DFT results

With PBE+D3(BJ), we obtain for ordered MoSe0.5Te1.5 [P3m1, no. 156] a lattice parameter a of 3.440 Å, a lattice constant c of 13.45 Å, a ρ_calc of 7.874 g/cm3 and an average nearest-neighbor distance ⟨dNN⟩ of 2.657 Å.
With DFT-PBE, we obtain for VTaCSi [R3m, no. 160] ((0001) in-plane biaxial strain of +0.75%) a lattice parameter a of 3.063 Å, a lattice constant c of 19.33 Å, a ρ_calc of 8.627 g/cm3, an average nearest-neighbor distance ⟨dNN⟩ of 2.233 Å, a minimum distance from Si to its nearest neighbors of 2.676 Å and a longest center-to-vertex distance in the Si coordination polyhedron of 3.063 Å.
Calculations on ordered Mg0.5Cd0.5Te [P3m1, no. 156] with DFT (LDA) yield a lattice parameter a of 4.528 Å, a lattice constant c of 7.394 Å, a ρ_calc of 4.956 g/cm3, an average nearest-neighbor distance ⟨dNN⟩ of 2.769 Å, a minimum distance from Cd to its nearest neighbors of 2.784 Å and a longest center-to-vertex distance in the Cd coordination polyhedron of 2.784 Å.
With DFT-PBE, we obtain for Li2TaNbO6 [R-3] (+1.5% uniaxial strain along [0001]) a lattice parameter a of 5.186 Å, a lattice constant c of 14.06 Å, a ρ_calc of 5.836 g/cm3, an average nearest-neighbor distance ⟨dNN⟩ of 2.001 Å, a minimum distance from Li to its nearest neighbors of 2.009 Å and a longest center-to-vertex distance in the Li coordination polyhedron of 2.009 Å.
With DFT-PBE, we obtain for ordered Hf0.2Ti0.8N [Immm, no. 71] (external pressure of 4 GPa) a lattice parameter a of 3.038 Å, a unit-cell edge length b of 4.301 Å, a lattice constant c of 15.20 Å, a ρ_calc of 7.356 g/cm3, an average nearest-neighbor distance ⟨dNN⟩ of 2.122 Å and a minimum distance from Hf to its nearest neighbors of 2.151 Å.
With DFT-PBE, we obtain for CuAgCeGe2 [I-4m2, no. 119] ((001) in-plane biaxial strain of +1%) a lattice parameter a of 4.288 Å, a lattice constant c of 10.60 Å, a ρ_calc of 7.788 g/cm3, an average nearest-neighbor distance ⟨dNN⟩ of 2.670 Å, a minimum distance from Ge to its nearest neighbors of 2.470 Å and a longest center-to-vertex distance in the Ge coordination polyhedron of 2.568 Å.
Calculations on ordered Sc0.25In0.5Ga0.25N [Cmmm, no. 65] ((001) in-plane biaxial strain of -1.2%) with DFT-PBE yield a lattice parameter a of 6.382 Å, a unit-cell edge length b of 12.78 Å, a lattice constant c of 4.653 Å, a ρ_calc of 7.009 g/cm3, an average nearest-neighbor distance ⟨dNN⟩ of 2.215 Å and a minimum distance from In to its nearest neighbors of 2.252 Å.
With DFT-PBEsol, we obtain for AlN (uniaxially strained by -0.5% along [0001]) a lattice parameter a of 3.117 Å, a lattice constant c of 4.959 Å, a ρ_calc of 3.263 g/cm3, an average nearest-neighbor distance ⟨dNN⟩ of 1.890 Å, a minimum distance from Al to its nearest neighbors of 1.890 Å and a longest center-to-vertex distance in the Al coordination polyhedron of 1.900 Å. As measured, unstrained AlN (hexagonal, P63mc) has a density of 3.26 g/cm³ (theoretical). As measured, unstrained AlN (wurtzite, P63mc) has a = 3.111, c = 4.979 Å.
Calculations on CrMoN2 [P-3m1] with DFT-PBE (remark: doubtful) yield a lattice parameter a of 2.797 Å, a lattice constant c of 5.398 Å, a ρ_calc of 7.989 g/cm3, an average nearest-neighbor distance ⟨dNN⟩ of 2.075 Å, a minimum distance from N to its nearest neighbors of 2.043 Å and a longest center-to-vertex distance in the N coordination polyhedron of 2.168 Å.
Calculations on CuPt-ordered In0.5Ga0.5As [R3m, no. 160] ((0001) in-plane biaxial strain of +4.5%) with DFT-PBEsol yield a lattice parameter a of 4.342 Å, a lattice constant c of 19.95 Å, a ρ_calc of 5.113 g/cm3, an average nearest-neighbor distance ⟨dNN⟩ of 2.538 Å, a minimum distance from As to its nearest neighbors of 2.454 Å and a longest center-to-vertex distance in the As coordination polyhedron of 2.651 Å.
Calculations on WMoSi4 [P2] (+2% biaxial strain in the (001) plane) with DFT-PBEsol yield a lattice parameter a of 4.672 Å, a unit-cell edge length b of 6.726 Å, a lattice constant c of 7.862 Å, a ρ_calc of 7.907 g/cm3, an average nearest-neighbor distance ⟨dNN⟩ of 2.593 Å and a minimum distance from Si to its nearest neighbors of 2.582 Å.
With PBE+U, we obtain for NiFe3Na4O8 [R-3m, no. 166] a lattice parameter a of 6.084 Å and a lattice constant c of 16.26 Å.
Calculations on InCu [P4/mmm, no. 123] (initial structure: P4/mmm) with DFT-PBE yield a lattice parameter a of 3.121 Å, a lattice constant c of 3.659 Å, a ρ_calc of 8.307 g/cm3, an average nearest-neighbor distance ⟨dNN⟩ of 2.867 Å and a min. NN distance for Cu of 2.867 Å.
With DFT-PBEsol, we obtain for Mn2Co3Au3 [P-4m2] a lattice parameter a of 3.801 Å, a lattice constant c of 7.491 Å, a ρ_calc of 13.46 g/cm3 and an average nearest-neighbor distance ⟨dNN⟩ of 2.597 Å.
With DFT (LDA), we obtain for a two-dimensional structure of VTaSnS6 a lattice parameter a of 6.034 Å, an average nearest-neighbor distance ⟨dNN⟩ of 2.395 Å and a z_max − z_min of the atomic positions of 2.811 Å.
With DFT-r2SCAN, we obtain for InScYN3 [Cm, no. 8] a lattice parameter a of 17.19 Å, a unit-cell edge length b of 3.328 Å, a lattice constant c of 5.770 Å, a ρ_calc of 6.197 g/cm3, an average nearest-neighbor distance ⟨dNN⟩ of 2.291 Å and a lattice angle β of the conventional cell of 109.3 deg.
Calculations on Ge5C7 [Cm, no. 8] ((010) in-plane biaxial strain of -2.25%) with DFT-r2SCAN yield a lattice parameter a of 13.16 Å, a unit-cell edge length b of 2.879 Å, a lattice constant c of 7.637 Å, a ρ_calc of 5.216 g/cm3, an average nearest-neighbor distance ⟨dNN⟩ of 1.741 Å and a minimum distance from C to its nearest neighbors of 1.336 Å.
With DFT-PBEsol, we obtain for ZnSrBaO3 [Imm2, no. 44] (external pressure of 3 GPa) a lattice parameter a of 3.555 Å, a unit-cell edge length b of 4.102 Å, a lattice constant c of 12.92 Å, a ρ_calc of 5.963 g/cm3, an average nearest-neighbor distance ⟨dNN⟩ of 2.183 Å and an avg. NN distance at the Zn site (4 neighbors) of 2.020 Å.
With DFT-r2SCAN, we obtain for Cd2MgS3 [P63mc, no. 186] a lattice parameter a of 4.117 Å, a lattice constant c of 20.04 Å, a ρ_calc of 3.900 g/cm3, an average nearest-neighbor distance ⟨dNN⟩ of 2.497 Å, a minimum distance from S to its nearest neighbors of 2.448 Å and a longest center-to-vertex distance in the S coordination polyhedron of 2.552 Å.
With DFT-PBEsol, we obtain for TaNbCo4 [R-3m] a lattice parameter a of 4.692 Å, a lattice constant c of 23.00 Å, a ρ_calc of 11.58 g/cm3, an average nearest-neighbor distance ⟨dNN⟩ of 2.479 Å, a minimum distance from Nb to its nearest neighbors of 2.748 Å and a longest center-to-vertex distance in the Nb coordination polyhedron of 2.873 Å.
Calculations on In3GaTe2Se2 [P3m1] with PBE+D3(BJ) yield a lattice parameter a of 4.115 Å, a lattice constant c of 16.89 Å, a ρ_calc of 5.545 g/cm3, an average nearest-neighbor distance ⟨dNN⟩ of 2.696 Å, a minimum distance from In to its nearest neighbors of 2.626 Å and a longest center-to-vertex distance in the In coordination polyhedron of 2.817 Å.
Calculations on ordered Hf0.25Zr0.75 [P63/mmc, no. 194] with DFT-PBEsol yield a lattice parameter a of 6.354 Å, a lattice constant c of 5.090 Å, a ρ_calc of 8.438 g/cm3, an average nearest-neighbor distance ⟨dNN⟩ of 3.134 Å, a minimum distance from Zr to its nearest neighbors of 3.134 Å and a longest center-to-vertex distance in the Zr coordination polyhedron of 3.187 Å.
Calculations on Al3B5As8 [Pm, no. 6] with DFT-r2SCAN yield a lattice parameter a of 8.356 Å, a unit-cell edge length b of 3.478 Å, a lattice constant c of 9.399 Å, a ρ_calc of 4.470 g/cm3, an average nearest-neighbor distance ⟨dNN⟩ of 2.071 Å and a lattice angle β of the conventional cell of 92.71 deg.
Calculations on ZnMg2O3 [C2/m, no. 12] ((010) in-plane biaxial strain of -2%) with DFT-PBE yield a lattice parameter a of 5.140 Å, a unit-cell edge length b of 9.189 Å, a lattice constant c of 5.131 Å, a ρ_calc of 4.712 g/cm3, an average nearest-neighbor distance ⟨dNN⟩ of 2.088 Å and a minimum distance from Zn to its nearest neighbors of 2.124 Å.